Calculated properties

Within optB88-vdW, S₂Se₂TaW [R3m] (remark: doubtful: the average over energy may be far from the value at the Fermi level itself, and can even change the other way) is found to have an electronic density of states near the Fermi level (within about 0.4 eV) of 0.365 states/eV per atom.
Within LDA, a neutral O interstitial (Oᵢ) in Ge₂PV₆ [P31m] (27-site supercell) is found to have an electronic density of states near the Fermi level (within about 0.4 eV) of 0.783 states/eV per atom.
GeO₆PbTe(11-20) [P312] (slab thickness = 7.7 Å) was studied in PBEsol, where its EA equals 4.9 eV.
Within r2SCAN, a Sn-for-Si substitution (SnSi) (site 3 of 3) in GePd₄Si₃ [Pm] (1/12 substitution) is found to have a lattice parameter along the a axis of 5.719 Å, a lattice constant b of 3.470 Å, a length of lattice vector c of 6.210 Å, an average of the 8 shortest interatomic distances from the doping site of 2.741 Å and a change in average atomic volume of 1.964 %.